Experiment gives unstrained SrCu2O2 (tetragonal, I41/amd) an optical gap of 3.3 eV (direct, approximate). SrCu2O2 in I41/amd (+1.5% (110) biaxial strain, out-of-plane dimension fixed) was studied in WC, where its calculated smallest direct gap equals 1.688 eV.